## Rb2NaMnBr6 (Fm-3m)
r²SCAN+U+rVV10 results
μ_Mn: 4.13 μ_B
μ_Br: -0.05 μ_B

## BaNiPdO4 (Imma)
r²SCAN+U results
μ_Ni: 1.69 μ_B